Calculated properties

At the r²SCAN level, Nb segregant at the Ta-terminated Cu(111)/WC-type TaN(0001) coincidence interface (one solute atom per 0.66 nm², with TaN strained -0.6% and -0.6% to fit a 4:3 surface-cell match at 30° rotation) (remark: not checked against measurements; an idealized interface, with no sites tried inside the TaN; the host has moments that may be an artifact; the conductor would break within itself first) shows an E<sub>seg</sub>^FS, solute from a bulk substitutional site in Cu to the Cu fracture surface (negative = binding) of -0.06 eV.
According to r²SCAN, Mn at the Cu(111)/Mo(110) coincidence interface (one impurity atom per 1.11 nm², near-coincidence match of 10:8 surface cells, in-plane rotation 5.3°, misfit accommodated by straining the molybdenum 0.3% and -1.7%) (remark: not checked against measurements; an idealized interface, with no sites tried inside the Mo; the conductor would break within itself first) has a solute energy on the Mo cleavage surface minus that on a substitutional site in bulk Cu (negative means segregation) of 0.14 eV.